First-principles data

We ran PBEsol on Pt2GeSi (P4mm) and found that its Θ_D (elastic) is 306.8 K.

When MnFe2Co (Imma) is calculated with MACE-MPA-0 (machine-learned potential), the Θ_D (elastic) is 467.1 K.

We ran SevenNet-l3i5 (machine-learned potential) on monoclinic Ga₅P₄As (#8) and found that its Θ_D (elastic) is 352.8 K.

When monoclinic MoW₆ (#12) is calculated with PBEsol, the Θ_D (elastic) is 389.2 K.

We ran PET-OMat-S (machine-learned potential) on trigonal Cu₈Ag₄Ni₃Co (#156) and found that its Θ_D (elastic) is 320.3 K.

When HgZrS3 (R-3c) is calculated with PBEsol, the Θ_D (elastic) is 255.9 K.

We ran MACE-MPA-0 (machine-learned potential) on AlInGa2O6 (R3) and found that its Θ_D (elastic) is 571.5 K.

When cubic InSc₃N₄ (#221) is calculated with r²SCAN, the Θ_D (elastic) is 748.8 K.

When orthorhombic lanthanum orthoantimonate (#36) is calculated with SevenNet-0 (machine-learned potential), the Θ_D (elastic) is 423.5 K.

When tetragonal Co₈FeSe₆S₂ (#139) is calculated with PET-OMat-S (machine-learned potential), the Θ_D (elastic) is 345.8 K.

We ran Stillinger-Weber (force field) on monoclinic ZnHg₃Se₂S₂ (#6) and found that its Θ_D (elastic) is 204.3 K.

We ran PBE on hexagonal Hf₂N₂S (#194) and found that its Θ_D (elastic) is 377.8 K.

We ran PET-MAD-S 1.6 (machine-learned potential) on Sn2TeSe (P4/mmm) and found that its Θ_D (elastic) is 204.5 K.

We ran PBEsol on orthorhombic WVSi₄ (#65) and found that its Θ_D (elastic) is 666.1 K.

When monoclinic BiIn₂Ag₃O₆ (#12) is calculated with PBE, the Θ_D (elastic) is 234.9 K.

We ran PBEsol+D3(BJ) on tetragonal CdZnS₂ (#115) and found that its Θ_D (elastic) is 249.4 K.

We ran PBE+D3 on monoclinic GaLiSeS (#8) and found that its Θ_D (elastic) is 264.9 K.

We ran PET-OMat-S+D3(BJ) (machine-learned potential) on monoclinic Mg₅PbTe₂Se₄ (#8) and found that its Θ_D (elastic) is 167.5 K.

We ran PET-OMat-S (machine-learned potential) on Pt6Si2Ge (P-6) and found that its Θ_D (elastic) is 213.3 K.

We ran PBEsol+D3 on Hg2ZnTe2S (Cm) and found that its Θ_D (elastic) is 168.4 K.

When orthorhombic Al₂In₃As₂Sb₃ (#44) is calculated with PET-MAD-S 1.6 (machine-learned potential), the Θ_D (elastic) is 241.3 K.

When hexagonal TiWSi₂ (#187) is calculated with PBE, the Θ_D (elastic) is 432.9 K.

We ran PET-OMat-S+D3(BJ) (machine-learned potential) on InGaScN3 (P21) and found that its Θ_D (elastic) is 449.7 K.

When cubic Cu₄ScY₃ (#229) is calculated with PET-OMAD-S (machine-learned potential), the Θ_D (elastic) is 297.3 K.